Simulation summary

formula  symmetry  case  functional  result  experiment
Ge2 Ni3 Ti1  No. 194  Mn_{Ti} defect, substituted fraction x = 1/6  DFT (r2SCAN)  unit cell dimension a 4.007 angstrom; unit cell dimension c 10.83 angstrom; average distance from the dopant site to its 14 nearest neighbors 2.738 angstrom; change in average atomic volume -0.071 %  -
B5N4P  I-4  C substituting for N, 1 in 16  DFT (r2SCAN)  unit cell dimension a 6.052 angstrom; unit cell dimension c 3.833 angstrom; average distance from the dopant site to its 4 nearest neighbors 1.637 angstrom; change in average atomic volume 0.490 %  -
C1 N1 Ti2  No. 156  vanadium replacing Ti (site 6 of 6), substituted fraction x = 1/24  DFT (r2SCAN)  unit cell dimension a 3.024 angstrom; unit cell dimension c 14.83 angstrom; average distance from the dopant site to its 6 nearest neighbors 2.131 angstrom; change in average atomic volume -0.148 %  -
Co1 Fe5 Ni2 Pd2  No. 123  Mn_{Fe} defect (next to 4 Co, 4 Fe and 4 Ni), x_Mn = 20%  DFT (PBEsol)  unit cell dimension a 2.653 angstrom; unit cell dimension c 17.01 angstrom; average distance from the dopant site to its 12 nearest neighbors 2.523 angstrom; change in average atomic volume 1.511 %  -
Pt2 S2 Se4 Zr1  No. 8  -  r²SCAN+D3(BJ)  unit cell dimension a 18.36 angstrom; b-axis length 3.681 angstrom; unit cell dimension c 5.824 angstrom; β angle of the conventional unit cell 91.19 deg  -
Co1 Ge1 Ni3 Si3 Y2  No. 115  -  DFT (r2SCAN)  unit cell dimension a 3.964 angstrom; unit cell dimension c 9.491 angstrom; crystallographic density Dx 6.343 g/cm^3; average nearest-neighbor distance 2.462 angstrom; avg. distance from Ge to its 4 NNs 2.338 angstrom; avg. distance from Si to its 4 NNs 2.321 angstrom  -
elemental ruthenium  -  Y_{Ru} defect, substituted fraction x = 1/36  DFT (PBEsol)  unit cell dimension a 2.706 angstrom; unit cell dimension c 4.282 angstrom; average distance from the dopant site to its 12 nearest neighbors 2.762 angstrom; change in average atomic volume 1.964 %  -
As2 In7 P4 Sb1  No. 8  -  DFT (r2SCAN)  unit cell dimension a 7.410 angstrom; b-axis length 4.278 angstrom; unit cell dimension c 24.68 angstrom  -
Cd5 Pb3 S6 Te2  No. 8  -  DFT (r2SCAN)  unit cell dimension a 29.64 angstrom; b-axis length 4.280 angstrom; unit cell dimension c 7.310 angstrom  -
InGa4N5  Cm  Si substituting for Ga (site 3 of 4), 1 in 12  DFT (r2SCAN)  unit cell dimension a 10.77 angstrom; b-axis length 3.234 angstrom; unit cell dimension c 7.957 angstrom; average distance from the dopant site to its 4 nearest neighbors 1.783 angstrom; change in average atomic volume -0.503 %  -
Al1 C1 Hf3  No. 63  N_{C} defect, substituted fraction x = 1/6  DFT (r2SCAN)  unit cell dimension a 3.335 angstrom; b-axis length 11.44 angstrom; unit cell dimension c 8.966 angstrom; average distance from the dopant site to its 6 nearest neighbors 2.257 angstrom; change in average atomic volume -0.680 %  -
GeS2  I-42d  -  DFT (r2SCAN)  unit cell dimension a 5.679 angstrom; unit cell dimension c 9.015 angstrom  a = 5.48, c = 9.14 Å (II)
nickel monoselenide  No. 164  -  r²SCAN+rVV10  unit cell dimension a 3.726 angstrom; unit cell dimension c 6.134 angstrom  -
Ga1 La3 O1  No. 221  Cl_{O} defect, substituted fraction x = 1/8  DFT (r2SCAN)  unit cell dimension a 5.060 angstrom; average distance from the dopant site to its 6 nearest neighbors 2.679 angstrom; change in average atomic volume 3.101 %  -
Ca1 Cr1 F5  No. 12  Ni_{Cr} defect (site 1 of 2), substituted fraction x = 1/4  DFT (r2SCAN)  unit cell dimension a 7.539 angstrom; b-axis length 8.146 angstrom; unit cell dimension c 7.546 angstrom; average distance from the dopant site to its 6 nearest neighbors 1.938 angstrom; change in average atomic volume -0.468 %  -
BaMg4GeSi2  P4/mmm  -  DFT (r2SCAN)  unit cell dimension a 4.616 angstrom; unit cell dimension c 8.620 angstrom  -